First-principles data

Task: estimate the a collision-limit estimate on PBE0-D3(BJ) result for the gas-phase reaction WBr5 → WBr4 + Br (remark: not checked against measurements; spin-orbit coupling is treated only roughly).
Answer: maximum possible log10 k∞ at 200 °C, k∞ in s⁻¹ -5.2, maximum possible log10 k∞ at 300 °C, k∞ in s⁻¹ -1.5 and maximum possible log10 k∞ at 400 °C, k∞ in s⁻¹ 1.1

Q: What does a collision-limit estimate on r2SCAN-D4//PBE0-D3(BJ) give for the gas-phase reaction Be(NMe2)2 → Be(NMe2) + NMe2 (remark: not checked against measurements)?
A: The maximum possible log10 k∞ at 200 °C, k∞ in s⁻¹ is -23.3, the maximum possible log10 k∞ at 300 °C, k∞ in s⁻¹ is -15.8 and the maximum possible log10 k∞ at 400 °C, k∞ in s⁻¹ is -10.5.

Q: What does a collision-limit estimate on PBE0-D3(BJ) give for the gas-phase reaction MnEt(CO)5 → Mn(CO)5 + Et (remark: not checked against measurements)?
A: The maximum possible log10 k∞ at 200 °C, k∞ in s⁻¹ is 2.1, the maximum possible log10 k∞ at 300 °C, k∞ in s⁻¹ is 5.2 and the maximum possible log10 k∞ at 400 °C, k∞ in s⁻¹ is 7.4.

Task: estimate the a collision-limit estimate on PBE0-D3(BJ) result for the gas-phase reaction BMe2(iBu) → BMe2 + iBu (remark: not checked against measurements).
Answer: maximum possible log10 k∞ at 200 °C, k∞ in s⁻¹ -24.5, maximum possible log10 k∞ at 300 °C, k∞ in s⁻¹ -16.7 and maximum possible log10 k∞ at 400 °C, k∞ in s⁻¹ -11.2

Q: What does a collision-limit estimate on r2SCAN-D4//PBE0-D3(BJ) give for the gas-phase reaction [Pb(OEt)2]2 → 2 Pb(OEt)2 (remark: not checked against measurements)?
A: The maximum possible log10 k∞ at 200 °C, k∞ in s⁻¹ is 1.0, the maximum possible log10 k∞ at 300 °C, k∞ in s⁻¹ is 4.3 and the maximum possible log10 k∞ at 400 °C, k∞ in s⁻¹ is 6.5.

Q: What does a collision-limit estimate on PBE0-D3(BJ) give for the gas-phase reaction WF5(NiPr2) → WF5 + NiPr2 (remark: not checked against measurements)?
A: The maximum possible log10 k∞ at 200 °C, k∞ in s⁻¹ is -10.1, the maximum possible log10 k∞ at 300 °C, k∞ in s⁻¹ is -4.7 and the maximum possible log10 k∞ at 400 °C, k∞ in s⁻¹ is -1.0.

Q: What does a collision-limit estimate on CCSD(T)//PBE0-D3(BJ) give for the gas-phase reaction TeH(NiPr2) → TeH + NiPr2 (remark: not checked against measurements; spin-orbit coupling is treated only roughly)?
A: The maximum possible log10 k∞ at 200 °C, k∞ in s⁻¹ is 0.2, the maximum possible log10 k∞ at 300 °C, k∞ in s⁻¹ is 3.3 and the maximum possible log10 k∞ at 400 °C, k∞ in s⁻¹ is 5.5.

Q: What does a collision-limit estimate on ωB97M(2)//PBE0-D3(BJ) give for the gas-phase reaction Ti(NH2)2(NMe2)2 → Ti(NH2)(NMe2)2 + NH2 (remark: not checked against measurements)?
A: The maximum possible log10 k∞ at 200 °C, k∞ in s⁻¹ is -23.0, the maximum possible log10 k∞ at 300 °C, k∞ in s⁻¹ is -15.8 and the maximum possible log10 k∞ at 400 °C, k∞ in s⁻¹ is -10.8.

Task: estimate the a collision-limit estimate on ωB97M-V//PBE0-D3(BJ) result for the gas-phase reaction PFCl2 → PCl2 + F (remark: not checked against measurements).
Answer: maximum possible log10 k∞ at 200 °C, k∞ in s⁻¹ -37.1, maximum possible log10 k∞ at 300 °C, k∞ in s⁻¹ -27.6 and maximum possible log10 k∞ at 400 °C, k∞ in s⁻¹ -21.0

Task: estimate the a collision-limit estimate on r2SCAN-D4//PBE0-D3(BJ) result for the gas-phase reaction SbH2(NH2) → SbH2 + NH2 (remark: not checked against measurements).
Answer: maximum possible log10 k∞ at 200 °C, k∞ in s⁻¹ -8.6, maximum possible log10 k∞ at 300 °C, k∞ in s⁻¹ -4.1 and maximum possible log10 k∞ at 400 °C, k∞ in s⁻¹ -0.9

Task: estimate the a collision-limit estimate on CCSD(T)//PBE0-D3(BJ) result for the gas-phase reaction SeCl(NHtBu) → SeCl + NHtBu (remark: not checked against measurements).
Answer: maximum possible log10 k∞ at 200 °C, k∞ in s⁻¹ -9.0, maximum possible log10 k∞ at 300 °C, k∞ in s⁻¹ -4.2 and maximum possible log10 k∞ at 400 °C, k∞ in s⁻¹ -0.8

Task: estimate the a collision-limit estimate on ωB97M(2)//PBE0-D3(BJ) result for the gas-phase reaction GaH2(NHtBu) → GaH2 + NHtBu (remark: not checked against measurements).
Answer: maximum possible log10 k∞ at 200 °C, k∞ in s⁻¹ -22.2, maximum possible log10 k∞ at 300 °C, k∞ in s⁻¹ -15.0 and maximum possible log10 k∞ at 400 °C, k∞ in s⁻¹ -10.0

Task: estimate the a collision-limit estimate on CCSD(T)//PBE0-D3(BJ) result for the gas-phase reaction La(vinyl)Cl2 → LaCl2 + vinyl (remark: not checked against measurements).
Answer: maximum possible log10 k∞ at 200 °C, k∞ in s⁻¹ -18.4, maximum possible log10 k∞ at 300 °C, k∞ in s⁻¹ -11.9 and maximum possible log10 k∞ at 400 °C, k∞ in s⁻¹ -7.4

Q: What does a collision-limit estimate on ωB97M-V//PBE0-D3(BJ) give for the gas-phase reaction HfCl4(NHMe2) → HfCl4 + HNMe2 (remark: not checked against measurements)?
A: The maximum possible log10 k∞ at 200 °C, k∞ in s⁻¹ is 6.2, the maximum possible log10 k∞ at 300 °C, k∞ in s⁻¹ is 8.2 and the maximum possible log10 k∞ at 400 °C, k∞ in s⁻¹ is 9.7.

Q: What does a collision-limit estimate on CCSD(T)//PBE0-D3(BJ) give for the gas-phase reaction Ir(iPr-amd)(CO)2 → Ir(iPr-amd)(CO) + CO (iPr-amd: N,N'-diisopropylacetamidinato) (remark: not checked against measurements)?
A: The maximum possible log10 k∞ at 200 °C, k∞ in s⁻¹ is -12.0, the maximum possible log10 k∞ at 300 °C, k∞ in s⁻¹ is -6.7 and the maximum possible log10 k∞ at 400 °C, k∞ in s⁻¹ is -3.0.

Q: What does a collision-limit estimate on ωB97M-V//PBE0-D3(BJ) give for the gas-phase reaction Pd(MeCp)(allyl) → Pd(MeCp) + allyl (remark: not checked against measurements; unsure, as CCSD(T) disagrees)?
A: The maximum possible log10 k∞ at 200 °C, k∞ in s⁻¹ is -10.3, the maximum possible log10 k∞ at 300 °C, k∞ in s⁻¹ is -4.9 and the maximum possible log10 k∞ at 400 °C, k∞ in s⁻¹ is -1.2.

Task: estimate the a collision-limit estimate on ωB97M-V//PBE0-D3(BJ) result for the gas-phase reaction PbBr → Pb + Br (remark: not checked against measurements; spin-orbit coupling is treated only roughly).
Answer: maximum possible log10 k∞ at 200 °C, k∞ in s⁻¹ -14.2, maximum possible log10 k∞ at 300 °C, k∞ in s⁻¹ -9.3 and maximum possible log10 k∞ at 400 °C, k∞ in s⁻¹ -5.9

Q: What does a collision-limit estimate on CCSD(T)//PBE0-D3(BJ) give for the gas-phase reaction NbEtF4 → NbF4 + Et (remark: not checked against measurements)?
A: The maximum possible log10 k∞ at 200 °C, k∞ in s⁻¹ is -5.0, the maximum possible log10 k∞ at 300 °C, k∞ in s⁻¹ is -0.7 and the maximum possible log10 k∞ at 400 °C, k∞ in s⁻¹ is 2.3.

Q: What does a collision-limit estimate on r2SCAN-D4//PBE0-D3(BJ) give for the gas-phase reaction AlHMe2 → AlHMe + Me (remark: not checked against measurements)?
A: The maximum possible log10 k∞ at 200 °C, k∞ in s⁻¹ is -17.3, the maximum possible log10 k∞ at 300 °C, k∞ in s⁻¹ is -11.1 and the maximum possible log10 k∞ at 400 °C, k∞ in s⁻¹ is -6.7.

Task: estimate the a collision-limit estimate on ωB97M(2)//PBE0-D3(BJ) result for the gas-phase reaction Ru(vtms)(CO)4 → Ru(vtms)(CO)3 + CO (vtms: vinyltrimethylsilane) (remark: not checked against measurements).
Answer: maximum possible log10 k∞ at 200 °C, k∞ in s⁻¹ 4.0, maximum possible log10 k∞ at 300 °C, k∞ in s⁻¹ 6.4 and maximum possible log10 k∞ at 400 °C, k∞ in s⁻¹ 8.0

Q: What does a collision-limit estimate on ωB97M(2)//PBE0-D3(BJ) give for the gas-phase reaction Ge(NH2)2(NMe2)2 → Ge(NH2)2(NMe2) + NMe2 (remark: not checked against measurements)?
A: The maximum possible log10 k∞ at 200 °C, k∞ in s⁻¹ is -14.4, the maximum possible log10 k∞ at 300 °C, k∞ in s⁻¹ is -8.3 and the maximum possible log10 k∞ at 400 °C, k∞ in s⁻¹ is -4.1.

Q: What does a collision-limit estimate on PBE0-D3(BJ) give for the gas-phase reaction AuMe3(PH3) → AuMe3 + PH3 (remark: not checked against measurements)?
A: The maximum possible log10 k∞ at 200 °C, k∞ in s⁻¹ is 4.3, the maximum possible log10 k∞ at 300 °C, k∞ in s⁻¹ is 6.6 and the maximum possible log10 k∞ at 400 °C, k∞ in s⁻¹ is 8.2.

Task: estimate the a collision-limit estimate on CCSD(T)//PBE0-D3(BJ) result for the gas-phase reaction InH2Cl → InHCl + H (remark: not checked against measurements).
Answer: maximum possible log10 k∞ at 200 °C, k∞ in s⁻¹ -15.3, maximum possible log10 k∞ at 300 °C, k∞ in s⁻¹ -9.7 and maximum possible log10 k∞ at 400 °C, k∞ in s⁻¹ -5.7

Task: estimate the a collision-limit estimate on CCSD(T)//PBE0-D3(BJ) result for the gas-phase reaction BiI3 → BiI2 + I (remark: not checked against measurements).
Answer: maximum possible log10 k∞ at 200 °C, k∞ in s⁻¹ -2.9, maximum possible log10 k∞ at 300 °C, k∞ in s⁻¹ 0.6 and maximum possible log10 k∞ at 400 °C, k∞ in s⁻¹ 3.1